First-principles data

Calculations on the abstraction reaction SiF$_{4}$ + H → SiF$_{3}$ + HF in the gas phase with CCSD(T)//ωB97X-D3(BJ) yield a ΔH$_{rxn}$ at 298 K of 123.1 kJ mol⁻¹.
Calculations on an O atom (bonded to 2 Ga and 1 Zn; 2.98 Å from the defect) at interstitial H (charge -1; as a hydroxyl; nearest metals Ga at 2.3 Å, Zn at 2.4 Å, Zn at 2.5 Å, Ga at 2.6 Å and In at 2.8 Å) in non-crystalline In–Ga–Zn oxide with [In]:[Ga]:[Zn] = 1:1:2 with LAK on r2SCAN geometries (remark: such values missed their lab check; a learned potential made the glass; metals trap two of the electrons, and in HSE06 such forms are almost never as stable as charge +1; includes a lasting rearrangement of the glass) yield a C_Q(¹⁷O) of -4.00 MHz.
With a collision-limit estimate on PBE0-D3(BJ), we obtain for the gas-phase reaction Bi(SiMe3)3 → Bi(SiMe3)2 + SiMe3 (remark: not checked against measurements) an upper bound on log10(k∞/s⁻¹) at 200 °C of -5.4, an upper bound on log10(k∞/s⁻¹) at 300 °C of -0.9 and an upper bound on log10(k∞/s⁻¹) at 400 °C of 2.3.
Calculations on Pt9Cu3B5 in P-62m (r2SCAN structure) with r2SCAN + Boltzmann transport with a constant mean free path (remark: not checked against measurements) yield a Δρ$_{⊥}$/ρ$_{0}$ (orbital, averaged over three axes, Bλ = 100 T·nm) of 1.7 %, a Δρ$_{⊥}$/ρ$_{0}$ (orbital, averaged over three axes, Bλ = 1000 T·nm) of 62 %, a three-axis-averaged longitudinal orbital magnetoresistance at Bλ = 100 T·nm of 0.70 % and a three-axis-averaged longitudinal orbital magnetoresistance at Bλ = 1000 T·nm of 23 %.
Calculations on N on Si's site with added H near the interface of Al2O3 on Si(001) (3.5 Å into the Si from interface 1, the upper (001) face of Si against Al2O3) with HISS (remark: one site in one model; shallow levels aren't counted; the passivant doesn't stay bonded at the defect) yield a stable charge state throughout the Si band gap of 0.00 e.
With HSE06-D3(BJ)//r2SCAN+rVV10, we obtain for the etch step (*N)2(*NH)SiBr + HF(g) + H2O(g) → (*N)2SiBrF···*NH2 + H2O(g) (HF adding across the Si-N back bond (to *NH), with H2O as the proton's relay) on β-Si$_{3}$N$_{4}$(0001) (NH$_{2}$: 6.0 nm⁻², NH: 6.0 nm⁻²) (supercell cross-section 1.50 nm²) (remark: not checked against measurements; other bonds change too; the product isn't quite the equation's) an overall reaction energy (isolated reactants to isolated products) of -1.16 eV, a reaction energy from separated reactants to adsorbed products of -1.70 eV and an E$_{des}$ of the gaseous product of 0.54 eV.
With rev-vdW-DF2, we obtain for W adatom on Si-terminated tetragonal WSi$_{2}$(112) (remark: this method missed its lab check) a formation energy, W(s) reference of 1.45 eV.
Calculations on a bilayer of GaSe-type Ga2SSe (Se-Ga-Ga-S from the bottom) on H-MoTe2 midway between AbA BccB and AbA CaaC stacking (sites lettered from the bottom, anions in capitals, strained to a common lattice) with HSE06-D3(BJ) on r2SCAN+rVV10 geometries (remark: not checked against measurements) yield a Δφ (electrostatic potential in vacuum, above minus below) of -170.4 mV.
With harmonic transition-state theory on optB88-vdW//rev-vdW-DF2, we obtain for the reaction CO* → C* + O* on Rh(111) precovered with 4.0 CHC per nm² (cell cross-section 1.01 nm^2) (remark: the same calculation in rev-vdW-DF2 missed its lab check on clean surfaces' barriers; the barrier may be too high, as the path starts above the reactants' lowest state; the surface itself rearranges; the layer rearranges into a higher form than its reference, and a lower one may exist) a log10(s$_{r}$) at 300 °C, with s$_{r}$ the reactive sticking coefficient without blocking by the layer of -16.2.
Calculations on a rearranged form of bare C54-TiSi2(001), after adsorbing 11.5 H per nm² (1.57 nm² cell) with r2SCAN+rVV10 (remark: a rebuilt layer, which a real surface needn't reach) yield a ⟨q$_{Bader}$⟩ before modification, surface Ti sites taking up 2 added H of 1.23 e, a mean Bader charge of surface Ti bonded to 2 added H, after modification of 1.30 e, a mean back-bond length before the modification step for surface titanium that takes up 2 added H (only bonds to silicon and titanium that remain intact) of 2.644 Å and an average bond length d$_{avg}$ of unbroken back bonds to Si and Ti (modified surface, surface Ti bonded to 2 added H) of 2.708 Å.
With r2SCAN+rVV10, we obtain for SiHMe3 adsorbed on fluorinated monoclinic HfO2(-111), with 18.3 F per nm² (coverage 0.76 per nm², intact) (remark: not checked against measurements; the surface is metastable, as it has a lower form; a bond of the surface opens) a binding energy to the surface (negative if bound) of -0.84 eV.
With ωB97M-V/C-PCM//B3LYP-D4 with no outer waters, we obtain for the aqueous equilibrium [Mg(H2O)6]²⁺ + Cl⁻ ⇌ [MgCl(H2O)5]⁺ + H2O (remark: the same calculation in ωB97M-V/SMD missed its lab check) a log10 of the stability constant at 25 °C of 3.9.
Calculations on Al in an interstitial position in boron nitride in F-43m (atoms exchanged with reservoirs of the pure elements) with r2SCAN with HSE06 band edges (remark: a lower state may be missing; the guest may have taken a host atom's site; not checked against measurements) yield an E$_{form}$ (E$_{F}$ at midgap) of 11.86 eV and a favoured charge state with the Fermi energy at the middle of the band gap of 1 e.
Calculations on the reaction SiBr2N(CH3)2* → SiBrN(CH3)2* + Br* on Si-terminated Mo3Si(110) with rev-vdW-DF2 (remark: this method missed its lab check; no saddle was found on the path) yield a barrier along the proposed path, relative to the adsorbed reactant of 0.23 eV.
Calculations on aqueous-phase scission of the yttrium–oxygen bond in YCl$_{2}$(H$_{2}$O)-OY(OH)$_{2}$(H$_{2}$O) (a molecular model for Y$_{2}$O$_{3}$) by HCl (pathway with the new ligand coordinating to the metal first, 3 additional explicit waters, preformed etchant complex at 1 mol/L) with ωB97M-V/SMD//B3LYP-D4 (remark: this method missed its lab check; the change with temperature is unreliable; the metal has fewer neighbors than in many solids, so may react far more easily than its film; the metal may hold too few waters; ωB97M-V's barriers on metals are below measured ones; forms with a further bridge, which can be much lower, were left out) yield a ΔG‡(80 °C, largest rise from reactants or any earlier minimum) of 72.8 kJ mol⁻¹ and a log₁₀(k$_{TST}$/s⁻¹) per bond (80 °C, [preassociated etchant] = 1 M) of 2.1.
Calculations on a free-standing (210) film of 16 cation layers cut from rock salt (Fm-3m) MgO (2×1 cell, with 4 H2O taken up on each face per 39 Å² cell) with r2SCAN+rVV10 (remark: not checked against measurements) yield an average surface M–O_5c bond length of 2.06 Å, a Bader partial charge averaged over surface oxygen atoms bridging 5 cations of -1.64 e, an average bond length d$_{avg}$ between surface OH and its 2 coordinating cations of 2.10 Å, a Bader group charge averaged over surface OH species with 2-fold cation coordination of -0.81 e, an average bond length d$_{avg}$ between surface OH and its 4 coordinating cations of 2.11 Å and a Bader group charge averaged over surface OH species with 4-fold cation coordination of -0.86 e.
Calculations on tetrakis(dimethylamido)hafnium adsorbed on a full inhibitor layer of bis(dimethylamino)dimethylsilane (bound by SiMe2(NMe2)2 + H* → SiC4H12N* + C2H7N; 1.8 per nm²), less one molecule per cell, on OH-terminated amorphous Al$_{2}$O$_{3}$ (7.2 OH nm⁻²) (lateral cell area 1.11 nm², under 10 Pa of gas) with transition-state theory on HSE06-D3(BJ)//r2SCAN+rVV10 (remark: not checked against measurements; crowded by its periodic images; one patch of a glass that a learned potential made; the slab has a lower form; with estimated vibrations) yield a log10 θ$_{eq}$ of the intact molecule at 250 °C, neglecting reactions of -4.2.
With PBEsol, we obtain for Ni impurity diffusion in bulk bcc-W (remark: the same calculation in r2SCAN missed its lab check) a relative energy of substitutional Ni, referenced to the most stable Ni state there of 0.00 eV, a relative stability of the Ni_W–V_W pair (energy above the most stable Ni state there) of 3.19 eV and an E(Ni interstitial or interstitialcy) − E(most stable Ni state there) of 5.69 eV.
With r2SCAN-D4//PBE0-D3(BJ), we obtain for gaseous NiCl2(NMe3) a triplet → BS singlet spin-state energy ΔE of 43.5 kJ mol⁻¹.
With HSE06 on r2SCAN geometries, we obtain for the cubic stacking inclusion, four layers thick, on (0001) in germanium in P6$_{3}$/mmc (two interfaces together, periodic repeat of 59 Å) (remark: not checked against measurements) a computed band gap of the perfect crystal of 0.397 eV.
Calculations on CH$_{3}$F adsorbed on the Mo (321) facet with RPBE//rev-vdW-DF2 (remark: the same calculation in rev-vdW-DF2 missed its lab check) yield a ΔE$_{ads}$ (negative for stable adsorption) of -0.07 eV and a formation energy relative to CH$_{4}$(g), HF(g) and H$_{2}$(g) of 1.14 eV.
With PBE0-D3(BJ)//ωB97X-D3(BJ), we obtain for the gas-phase dissociative ionization e⁻ + B(vinyl)Cl2 → B(vinyl)Cl + Cl⁺ + 2 e⁻ (remark: not checked against measurements) an E$_{th}$ (thermochemical, 0 K) of 18.12 eV.
With PBEsol, we obtain for wurtzite Al0.75Sc0.25N with Be on 4.17% of the cation sites and O on 4.17% of the anion sites (stress-free, one quasi-random Al34Sc12Be2N46O2 cell, single domain) (remark: not checked against measurements) an elastic stiffness coefficient c11 (Voigt notation) of 299 GPa, an elastic stiffness coefficient c12 (Voigt notation) of 139 GPa, an elastic stiffness coefficient c13 (Voigt notation) of 124 GPa, an elastic stiffness coefficient c33 (Voigt notation) of 216 GPa and an elastic stiffness coefficient c44 (Voigt notation) of 98 GPa.
Calculations on a Si atom (bonded to 4 O at 1.62 to 1.63 Å; 5.2 Å into the amorphous SiO2 from the interface) in a stack of amorphous HfO2 on amorphous SiO2 with HSE06 (remark: one small model of the interface) yield an IAO partial charge on Si in the ground state of 1.84 e.
With r2SCAN, we obtain for a Zn atom (bonded to 5 O; to 4 O without the defect; 2.60 Å from the defect) at interstitial H (charge -1; as a hydroxyl; nearest metals Zn at 2.4 Å, Zn at 2.4 Å, Zn at 2.6 Å, Ga at 2.7 Å and Ga at 2.8 Å) in amorphous In-Ga-Zn oxide (In:Ga:Zn = 1:3:6) (remark: such values missed their lab check; a learned potential made the glass; metals trap two of the electrons, and in HSE06 such forms are almost never as stable as charge +1; includes a lasting rearrangement of the glass) a zinc-67 quadrupolar coupling C_Q of -11.7 MHz and an asymmetry parameter of the nuclear quadrupole interaction of 0.72.
With r2SCAN, we obtain for interstitial H at the coherent twin boundary on (111) in Ru in Fm-3m (remark: not checked against measurements) a ΔE$_{seg}$, most favourable site in the fault, negative values favouring segregation of 0.169 eV and a segregation energy at the lowest-energy site near the fault (negative = bound) of 0.015 eV.
Calculations on the removal of one surface atom as SiF(g) on partially F-substituted Si(100)-(2×1) with one OH and one H per dimer and all OH on the same side of the row, 3.4 OH nm⁻² exchanged for F (1.18 nm^2 surface supercell) with HSE06//r2SCAN+rVV10 (remark: not checked against measurements; an upper bound) yield an E$_{removal}$ (easiest site found, any ligands from the surface) of 6.15 eV.
Calculations on ZnMe2 adsorbed on bare bixbyite In2O3(111) (coverage 0.56 per nm², reacted: split into ZnCH3 (on O) and CH3 (on O), 1 Zn-C bond opened) with rev-vdW-DF2//r2SCAN+rVV10 (remark: not checked against measurements; electrons probably enter the slab's conduction band, so it's sensitive to the cell and method; other products may be lower) yield a ΔE$_{ads}$, reactive, from the gas phase (exothermic < 0) of -2.22 eV.
With transition-state theory on r2SCAN+rVV10, we obtain for one Ne atom in amorphous carbon-doped silicon oxide (SiCOH) with a methyl/Si molar ratio of unity (represented by Si$_{22}$C$_{22}$O$_{33}$H$_{66}$) (at the bottleneck in one periodic cell, closest contact 2.22 Å between Ne of the gas and H of the glass, opening centred 1.28 Å from the nearest atom of the undisturbed structure) (remark: not checked against measurements; the glass is a bond-switching model; uncertain by an order of magnitude or more; a real film may be far more permeable) a decadic logarithm of the gas permeability coefficient in mol·m⁻¹·s⁻¹·Pa⁻¹ for that cell at infinite dilution and 25 °C of -17.4, a decadic logarithm of the gas permeability coefficient in mol·m⁻¹·s⁻¹·Pa⁻¹ for that cell at infinite dilution and 200 °C of -15.9 and a decadic logarithm of the gas permeability coefficient in mol·m⁻¹·s⁻¹·Pa⁻¹ for that cell at infinite dilution and 400 °C of -15.1.
With r2SCAN ΔSCF on HSE06 geometries, we obtain for an In atom (bonded to 4 O at 2.03 to 2.12 Å; 3.5 Å from the defect's centre; 4.9 Å into the amorphous In3GaZn2O8 from the interface) at an O vacancy with added 2 H (charge +2; 2.0 Å into the amorphous In3GaZn2O8 from the interface) in a stack of amorphous In$_{3}$GaZn$_{2}$O$_{8}$ capped with amorphous Al$_{2}$O$_{3}$ (remark: atoms' shifts narrowly missed their lab check; one small model of the interface; includes a wider rearrangement of the stack; the passivant doesn't stay bonded at the defect) a XPS binding-energy shift of In 3d from the same atom's defect-free value of 0.96 eV.
With optB88-vdW//rev-vdW-DF2, we obtain for *AlH$_{2}$I → *AlH$_{2}$ + *I on the Al/Rh-terminated RhAl(110) facet (remark: this method puts whole depositions too far uphill; a bond is so stretched that an adsorbate may be little more than its pieces) a reaction energy for separately adsorbed reactants and products of -0.21 eV.
With transition-state theory on r2SCAN+rVV10, we obtain for acetylacetone (enol) adsorbed on hydroxylated m-ZrO$_{2}$(-111) surface (4.5 bridging OH/nm²) (lateral cell area 1.33 nm², under 10 Pa of gas) (remark: not checked against measurements) a log10 θ$_{eq}$ of the intact molecule at 250 °C, neglecting reactions of -2.9.